With DD-r2SCAN, we obtain for a substitutional Si impurity at the Ga site paired with the H interstitial in zinc blende GaP (F4̄3m, no. 216) (ground-state configuration in each charge state) (remark: not checked against measurements) a relaxation volume (charge 0) of -1.6 Å³, a slope of the formation energy with tensile biaxial strain in the (001) plane (charge 0) of 10 meV/%, a slope of the formation energy with tensile strain under uniaxial stress along [110] (charge 0, minimum over orientations) of -4 meV/% and a slope of the formation energy with tensile strain under uniaxial stress along [110] (charge 0, maximum over orientations) of 14 meV/%.
Calculations on Mo on Ge's site in rutile GeO2 (P42/mnm) (in its lowest form at each charge) with HSE06 (remark: not checked against measurements) yield a relaxation volume (charge +2, Fermi level at the valence band top) of 6.8 Å³, a relaxation volume (charge +2, Fermi level at the conduction band bottom) of 23.7 Å³, a slope of the formation energy with tensile biaxial strain in the (001) plane (charge +2, Fermi level at the valence band top) of -138 meV/% and a slope of the formation energy with tensile strain under uniaxial stress along [100] (charge +2, Fermi level at the valence band top) of -38 meV/%.
With HSEsol, we obtain for Zn on Ga's site in InGaZnO4 (P2/m) (with its cations ordered, in its lowest form at each charge) (remark: not checked against measurements) a relaxation volume (charge -1, Fermi level at the valence band top) of 1.7 Å³, a relaxation volume (charge -1, Fermi level at the conduction band bottom) of -2.0 Å³, a slope of the formation energy with tensile biaxial strain in the (001) plane (charge -1, Fermi level at the valence band top) of -86 meV/% and a slope of the formation energy with tensile strain under uniaxial stress along [100] (charge -1, Fermi level at the valence band top) of -9 meV/%.
Calculations on a substitutional Ga impurity at the In site paired with a vacant In site in zinc blende InP (F4̄3m, no. 216) (minimum-energy geometry along the jump path) with r2SCAN (remark: this method missed its lab check) yield a relaxation volume (charge -3, Fermi level at the valence band top) of -31.1 Å³ and a relaxation volume (charge -3, Fermi level at the conduction band bottom) of -72.2 Å³.
With HSE06, we obtain for a substitutional P impurity at the N site in beta-Si₃N₄ (ground-state configuration in each charge state) (remark: not checked against measurements) a relaxation volume (charge 0) of 11.0 Å³, a slope of the formation energy with tensile biaxial strain in the (001) plane (charge 0) of -247 meV/%, a slope of the formation energy with tensile strain under uniaxial stress along [100] (charge 0, minimum over orientations) of -190 meV/% and a slope of the formation energy with tensile strain under uniaxial stress along [100] (charge 0, maximum over orientations) of 69 meV/%.
Calculations on a substitutional F impurity at the O site paired with a vacant O site in theta-Al₂O₃ (minimum-energy geometry along the jump path) with HSE06 (remark: not checked against measurements) yield a relaxation volume (charge +1, Fermi level at the valence band top) of -0.6 Å³ and a relaxation volume (charge +1, Fermi level at the conduction band bottom) of 6.7 Å³.
Calculations on a Si-vacancy complex in C (Fd3̄m, no. 227) (minimum-energy geometry along the jump path) with r2SCAN (remark: this method missed its lab check) yield a relaxation volume (charge -2, Fermi level at the valence band top) of 3.1 Å³ and a relaxation volume (charge -2, Fermi level at the conduction band bottom) of 1.5 Å³.
Calculations on a substitutional C impurity at the O site paired with a vacant O site in cubic Sc₂O₃ (minimum-energy geometry along the jump path) with HSE06 (remark: a rival form or path lies close; not checked against measurements) yield a relaxation volume (charge 0) of -0.4 Å³.